First-principles data

Compound, Case, Method, Remark, Entropy of reaction at 298 K and 1 bar [J/(mol K)], Reaction zero-point energy change ΔE_ZPE [kJ mol⁻¹]
the gas-phase ligand exchange Ta((CH3)3CN)(N(CH3)2)3 + Si2H6 → TaH((CH3)3CN)(N(CH3)2)2 + CH3N(CH3)SiH2SiH3, -, ωB97X-D3(BJ), -, 51.8, 0.2
ligand redistribution TaCl5(g) + Al(C2H5)3(g) → Ta(C2H5)Cl4(g) + Al(C2H5)2Cl(g), -, ωB97X-D3(BJ), -, 11.3, 3.6
the gas-phase abstraction Al(CH3)3 + Cl → Al(CH2)(CH3)2 + HCl, -, ωB97X-D3(BJ), -, 30.2, -14.5
ligand redistribution TiI4(g) + SiH(CH3)3(g) → TiHI3(g) + SiI(CH3)3(g), -, ωB97X-D3(BJ), -, 24.5, -3.9
gas-phase protolysis Cu(acac)2 + HI → Cu(acac)I + Hacac, "Hacac: acetylacetone (enol), acac: acetylacetonate", ωB97X-D3(BJ), -, 46.8, 13.7
gas-phase reaction CH3CH2SH + cyclo[CH2SiH2CH2SiH2] → CH3CH2SSiH2CH2SiH2CH3, second reactant: a molecular model of a carbosilane ring of two Si; surface modeled: a low-k organosilicate, ωB97X-D3(BJ), -, -155.1, 12.9
the gas-phase ligand exchange Nb((CH3)3CN)(N(CH3)2)3 + AlH3 → NbH((CH3)3CN)(N(CH3)2)2 + AlH2(N(CH3)2), -, ωB97X-D3(BJ), -, 39.2, 5.7
gas-phase ligand exchange Cu(iPr-amd) + SiH3N(CH3)2 → Cu(N(CH3)2) + SiH3N(C(CH3)(NCH(CH3)2))(CH(CH3)2), "iPr-amd: N,N'-diisopropylacetamidinate", ωB97X-D3(BJ), -, -8.7, 1.9
gas-phase reaction HCl + Si(O)(OSiH3)2 → SiCl(OH)(OSiH3)2, "second reactant: a molecular model of a silanone, which is an Si=O; surface modeled: silica", ωB97X-D3(BJ), -, -129.3, 14.6
ligand redistribution SiCl4(g) + SiH3N(CH3)2(g) → SiCl3N(CH3)2(g) + SiH3Cl(g), -, ωB97X-D3(BJ), -, 7.0, 1.0
gas-phase reaction Ga(CH3)3 + HI → Ga(CH3)2I + CH4, -, ωB97X-D3(BJ), -, -8.2, 13.6
gas-phase reaction MoO2I2 + HCl → MoO2ClI + HI, -, ωB97X-D3(BJ), -, 8.5, -2.0
ligand redistribution SiH3N(CH3)2(g) + Al(CH3)2Cl(g) → SiH2ClN(CH3)2(g) + AlH(CH3)2(g), -, ωB97X-D3(BJ), -, -6.1, -2.2
ligand redistribution InCl3(g) + AlH3(g) → InHCl2(g) + AlH2Cl(g), -, ωB97X-D3(BJ), -, 21.7, 2.7
the gas-phase silylation IrCl(CO)3 + Si2H6 → Ir(SiH3)(CO)3 + SiH3Cl, -, ωB97X-D3(BJ), -, 8.5, 1.9
gas-phase reaction Al(CH3)2Cl + HI → Al(CH3)2I + HCl, -, ωB97X-D3(BJ), -, -1.2, 2.3
gas-phase reaction MoCl5 + Si(OCH3)(OSiH3)3 → Mo(CH3O)Cl4 + SiCl(OSiH3)3, second reactant: a molecular model of a methoxy group; surface modeled: silica, ωB97X-D3(BJ), -, 13.3, -1.5
ligand redistribution AlF3(g) + SiCl4(g) → AlClF2(g) + SiCl3F(g), -, ωB97X-D3(BJ), -, 21.5, 0.8
the gas-phase reaction HfCpCl3 + Si(OH)2(OSiH3)2 → Hf(OSi(OH)(OSiH3)2)CpCl2 + HCl, second reactant: a molecular model of a geminal silanol; surface modeled: silica, ωB97X-D3(BJ), -, -56.0, -9.4
gas-phase ligand exchange Ru(Me-amd)2(CO)2 + Al(CH3)3 → Ru(Me-amd)(CH3)(CO)2 + Al(Me-amd)(CH3)2, "Me-amd: N,N'-dimethylacetamidinate", ωB97X-D3(BJ) (ωB97X-V for some structures), -, 6.7, 5.0
the gas-phase insertion AlH(CH3)2 + SiF2 → Al(SiHF2)(CH3)2, -, ωB97X-D3(BJ), -, -147.8, 11.4
gas-phase reaction Si(CH3)3(OCH3) + SiH(OSiH3)3 → SiH(CH3)3 + Si(OCH3)(OSiH3)3, second reactant: a molecular model of a hydride; surface modeled: silica, ωB97X-D3(BJ), -, 5.8, -1.0
the gas-phase reaction Hf(CH3O)3Cp + B(OH)(OSiH3)2 → Hf(OB(OSiH3)2)(CH3O)3 + CpH, second reactant: a molecular model of boron's hydroxyl; surface modeled: silica, ωB97X-D3(BJ), -, 5.2, -4.6
gas-phase oxidative addition Ru(PhEt) + H2 → RuH2(PhEt), PhEt: ethylbenzene, ωB97X-D3(BJ) (ωB97X-V for some structures), -, -124.3, 18.7
ligand redistribution Rh(CH2CHCH2)3(g) + SiH2Cl2(g) → RhH(CH2CHCH2)2(g) + SiHCl2CH2CHCH2(g), -, ωB97X-D3(BJ), -, 36.7, -5.4
gas-phase reaction Si(OCH3)3(CH2CH2CH3) + Si(OH)(OSiH3)3 → Si(OCH3)2(CH2CH2CH3)(OSi(OSiH3)3) + CH3OH, second reactant: a molecular model of a lone silanol; surface modeled: silica, ωB97X-D3(BJ), -, -62.1, 3.9
gas-phase insertion pathway from IrCl(CO)3 + SiH2 to Ir(SiH2Cl)(CO)3, -, ωB97X-D3(BJ), -, -145.2, 16.3
ligand redistribution Si(OCH3)4(g) + BH3(g) → SiH(OCH3)3(g) + BH2OCH3(g), -, ωB97X-D3(BJ), -, 34.1, 7.8
gas-phase reaction Si(OCH3)3(CH2CH2CH3) + Si(CH3)(OSiH3)3 → Si(CH3)(OCH3)2(CH2CH2CH3) + Si(OCH3)(OSiH3)3, second reactant: a molecular model of a methyl; surface modeled: a low-k organosilicate, ωB97X-D3(BJ), -, 21.9, -1.6
gas-phase abstraction Mo((CH3)3CN)2(N(CH3)2)2 + H → Mo(CH3C(CH2)(CH3)N)((CH3)3CN)(N(CH3)2)2 + H2, -, ωB97X-D3(BJ), "a species has a lower, rearranged form", 30.0, -12.0
gas-phase reaction Zn(C2H5)2 + HI → Zn(C2H5)I + C2H6, -, ωB97X-D3(BJ), -, -4.8, 15.5
the gas-phase reaction HfCl4 + SiH(OSiH3)3 → Hf(Si(OSiH3)3)Cl3 + HCl, second reactant: a molecular model of a hydride; surface modeled: silica, ωB97X-D3(BJ), "the new group bends back onto the metal, which a surface may not allow", -11.9, -6.9